formula  symmetry  theory  calculated band gap Eg [eV]
Sr2PtO3  Immm, no. 71  HSE06  2.1
Rh2SnTe  P2_1/c, no. 14  HSE06  0.0
C13H17NO4  P-1, no. 2  r²SCAN+rVV10  4.2
KFe4(PO4)3  P2_1/c, no. 14  HSE06  3.4